Calculated properties

We ran r²SCAN+rVV10 on CsBiS2 [P6_3/mmc] and found that its density is 5.61 g/cm³, its energy above competing phases is -30 meV/atom and its cohesive energy is 3.31 eV/atom.

When Ti2AlB6 [P6/mmm] is calculated with PBE, the density is 4.03 g/cm³, the energy above competing phases is 40 meV/atom, the cohesive energy is 6.41 eV/atom and the states at Fermi level is 0.17 per eV per atom.